| Crystal | Symmetry | Functional | Formation enthalpy [eV atom⁻¹] |
|---|---|---|---|
| Cd3Hg2SeTe4 | R3m | PBEsol | -0.3 |